Calculated properties

r2SCAN+U gives Tl6PuBr8 (space group P-31m) a Tl-site V_zz of 2.88 ×10²¹ V/m² and an EFG asymmetry parameter η at the Tl site of 0.46.
r²SCAN predicts that CePd2Ge2 (space group I4/mmm) has a reflectance (λ = 450 nm) of 35 %, a reflectance (λ = 550 nm) of 49 %, a reflectance (λ = 633 nm) of 56 % and a reflectance (λ = 650 nm) of 58 %.
r2SCAN+rVV10 predicts that Ba4CaLa3Te8 (space group R-3m) has a wavelength of the reflectance dip of 720 nm and a reflectivity at the dip of 8 %.
r²SCAN gives Mg3Pd2Sn (space group Cmmm) a width of the hyperbolic region of 0.00 eV and an interband ε_2 averaged over 800–2500 nm of 32.